- amorphous HfO2 with 6.7 OH per nm², reaction O-H* + ZrCp(NMe2)3 → O-Zr(C5H5)(NMe2)2* + HNMe2 (ZrCp(NMe2)3 = (cyclopentadienyl)tris(dimethylamido)zirconium) at a full inhibitor layer of aniline (bound by aniline + OH* → C6H6N* + H2O; 4.2 per nm²), 1.19 nm² cell: rev-vdW-DF2//r2SCAN+rVV10 (remark: not checked against measurements; a surface atom is drawn up, over an unknown barrier; from a constrained structure, not a true saddle; one patch of a glass that a learned potential made) E$_{TS}$ relative to the separated reactants 1.36 eV, activation barrier relative to the adsorbed state 2.01 eV
- bare W(110), reaction Ru(tmm)(CO)3 → Ru(tmm)(CO)2* + CO* (Ru(tmm)(CO)3 = tricarbonyl(trimethylenemethane)ruthenium) at a full inhibitor layer of aniline (bound by aniline → C6H6N* + ½ H2; 2.7 per nm²), 1.48 nm² cell: optB88-vdW//r2SCAN+rVV10 (remark: not checked against measurements) E$_{TS}$ relative to the separated reactants -0.19 eV, activation barrier relative to the adsorbed state 0.63 eV, change in transition-state energy due to the inhibitor (inhibited − uninhibited, most favorable site on each) 4.37 eV, reaction energy before product desorption, relative to the separated reactants -1.10 eV
- (0001) face of ruthenium with atomic oxygen adsorbed in one of every four hcp hollows (2×2 periodicity), reaction Ru(EtCp)2 → C14H17Ru* + H* (by C-H scission, on the surface's metal atoms; Ru(EtCp)2 = bis(ethylcyclopentadienyl)ruthenium) at a full inhibitor layer of aniline (bound by aniline → C6H6N* + ½ H2; 4.0 per nm²), less one molecule per cell,, 1.76 nm² cell: rev-vdW-DF2//r2SCAN+rVV10 (remark: not checked against measurements) E$_{TS}$ relative to the separated reactants 0.51 eV, activation barrier relative to the adsorbed state 1.16 eV, change in transition-state energy due to the inhibitor (inhibited − uninhibited, most favorable site on each) 1.32 eV, reaction energy before product desorption, relative to the separated reactants 0.26 eV
- bare TiN(100) slab, reaction [C4H9S]* + GaMe3 → Me* + [C4H9S]GaMe2 (GaMe3 = trimethylgallium) at a full inhibitor layer of butanethiol (bound by BuSH → C4H9S* + ½ H2; 5.6 per nm²), less one molecule per cell,, 1.78 nm² cell: rev-vdW-DF2//r2SCAN+rVV10 (remark: not checked against measurements; from a constrained structure, not a true saddle; the products lie above the transition state; the reference layer relaxed to a lower form; the top may be a constrained point on the way into the layer) E$_{TS}$ relative to the separated reactants 0.75 eV